Ba4Cu3MnO12 (Im-3m) was studied in DFT-r2SCAN, where its density equals 6.64 g/cm3, its formation energy with respect to competing phases equals 217 meV atom⁻¹, its cohesive energy (E_coh) equals 4.55 eV/atom and its DOS at E_F equals 0.67 per eV per atom.
Within DFT-PBE, TaOsIr₂ (P4/mmm, #123) is found to have a density of 20.78 g/cm3, a formation energy with respect to competing phases of -12 meV atom⁻¹, a cohesive energy (E_coh) of 8.32 eV/atom and a DOS at E_F of 0.60 per eV per atom.
K₄SiSe₄ (P4̄2₁c, #114) was studied in DFT-r2SCAN, where its density equals 2.81 g/cm3 and its cohesive energy (E_coh) equals 3.23 eV/atom.
Ti₂Ga₃ (P4/m, #83) was studied in derived from the RPA on formation and cohesion (on PBEsol's orbitals), where its RPA-calculated compound formation energy ΔE_f per Ga equals -0.83 eV.
NaMnB₂O₅ (P1̄, #2) was studied in r2SCAN+U, where its ΔE_f equals -2.38 eV/atom.
Within DFT-r2SCAN, AgAu₃ (Pmmn, #59) is found to have a computed band gap of 0.00 eV.
Within DFT-r2SCAN, Re₃PS₃ (P1̄, #2) is found to have a density of 8.60 g/cm3, a formation energy with respect to competing phases of 29 meV atom⁻¹ and a cohesive energy (E_coh) of 5.51 eV/atom.
In the lab, HBO2 (cubic, P-43n) shows a density of 2.487 g/cm³ (single crystal). Within r2SCAN+rVV10, HBO₂ (Cmc2₁, #36) is found to have a density of 2.94 g/cm3, a formation energy with respect to competing phases of 90 meV atom⁻¹ and a cohesive energy (E_coh) of 5.53 eV/atom.
Li₂SnN₂ (P3̄m1, #164) (start: r²SCAN) was studied in GW (G0W0 from r2SCAN), where its computed band gap equals 3.42 eV.
Fe5Pd3B (P-62m) was studied in DFT-PBE, where its volume per atom equals 12.5 Å^3/atom.
Within HSE06 with spin-orbit coupling, spinel ZnAl₂Se₄ is found to have a difference between the direct and fundamental band gaps (HSE06+SOC) of 0.00 eV and a decrease in the HSE06 bandgap on including SOC of 0.11 eV.
CrVO4-type TlPO₄ was studied in DFT-HSE06, where its computed E_g (direct) equals 3.07 eV, its density equals 6.26 g/cm3 and its formation energy with respect to competing phases equals -1 meV atom⁻¹.
Within DFT-r2SCAN, LuYH₄ (P4/mmm, #123) is found to have a magnetization M of 0.00 μB/atom.
Within G0W0 from r2SCAN (with r2SCAN's spin-orbit coupling added), KLiTe (P4/nmm, #129) is found to have a smallest direct bandgap in single-shot GW (G₀W₀) with spin–orbit effects of 3.98 eV and a computed E_g,dir − E_g (G0W0+SOC) of 0.00 eV.
TlCdO₂Cl (C2/m, #12) was studied in DFT-HSE06, where its computed E_g (direct) equals 1.80 eV and its density equals 6.67 g/cm3.
BaLuCuSe₃ (Cmcm, #63) was studied in HSEsol, where its magnetization M equals 0.00 μB/atom.
Ra₂BaI₆ (I4/mmm, #139) was studied in r2SCAN+rVV10, where its density equals 5.12 g/cm3, its formation energy with respect to competing phases equals 35 meV atom⁻¹ and its cohesive energy (E_coh) equals 3.63 eV/atom.
Within DFT-r2SCAN, Nb₂Co₃Sn₂ (P4̄m2, #115) is found to have a ΔE_f of -0.14 eV/atom.
Within r2SCAN+U, NaCoFeF₆ (P312, #149) is found to have a density of 3.72 g/cm3 and a formation energy with respect to competing phases of 13 meV atom⁻¹.
As measured, U3As4 (I-43d) has a formation enthalpy of -720 kJ/mol (298.15 K). Th3P4-type U3As4 (I-43d) was studied in DFT-r2SCAN, where its ΔE_f equals -1.08 eV/atom.
When NaMnAs (P4/nmm) is measured, the density is 4.09 g/cm³ (Cu2Sb type, measured density). NaMnAs (P4/nmm, #129) was studied in DFT-HSE06, where its computed E_g (direct) equals 1.72 eV and its density equals 3.96 g/cm3.
Within DFT-PBE, Cs₅K₅Te₂Se₃ (I4̄m2, #119) is found to have a density of 3.10 g/cm3, a formation energy with respect to competing phases of 26 meV atom⁻¹ and a cohesive energy (E_coh) of 2.43 eV/atom.
LaMn₂Ga₂ (I4/mmm, #139) was studied in DFT-r2SCAN, where its density equals 6.33 g/cm3, its cohesive energy (E_coh) equals 3.58 eV/atom and its DOS at E_F equals 0.389 per eV per atom.
HfAs₂ (P4/nmm, #129) was studied in the learned potential PET-MAD, at its own relaxed structure and not DFT's, where its V_0 (MLIP-relaxed structure) equals 18.94 Å^3/atom, its E_f (MLIP energies, MLIP-relaxed geometries) equals -0.826 eV/atom and its energy relative to competing phases from a machine-learning potential at its own optimized geometries equals -23 meV atom⁻¹.
When P (phase not stated) is measured, the formation enthalpy is -4.2 kcal/mol, or -0.182 eV/atom (relative to solid P4). simple cubic P was studied in optB86b-vdW, where its ΔE_f equals 0.07 eV/atom.
Within r2SCAN+rVV10, KTaCl₆ (Pmmn, #59) is found to have a magnetization M of 0.00 μB/atom.
Sr₂InTaO₆ (C2, #5) was studied in DFT-r2SCAN, where its incompressibility equals 156 GPa.
ScIr₂C₂ (P3̄m1, #164) was studied in DFT-r2SCAN, where its volume per atom equals 12.1 Å^3/atom.
NaFe₅O₈ (Pmna, #53) was studied in r2SCAN+U, where its ΔE_f equals -1.72 eV/atom.
Fe₂Cr₃S₆ (P31m, #157) was studied in DFT-PBE, where its ΔE_f equals -0.50 eV/atom.
Within r2SCAN+rVV10, HgBr₂ (Cmc2₁, #36) is found to have a magnetization M of 0.00 μB/atom.
Within r2SCAN+U, BeV2O2F2 (I41md) is found to have a ΔE_f of -2.58 eV/atom.